Calculated properties

compound & system & method & nearest surface Ir distance from adsorbate O [Å] & maximum O–C bond distance in the adsorbate [Å] & C-H bond length of the adsorbed species [Å] & O-H bond length of the adsorbed species [Å] \\
\hline
HCOOH on Ir(111) with 1.9 hfac nm⁻² preadsorbed & 1.61 nm² cell, hfac: hexafluoroacetylacetonate & rev-vdW-DF2 & 2.16 & 1.30 & 1.10 & 1.02 \\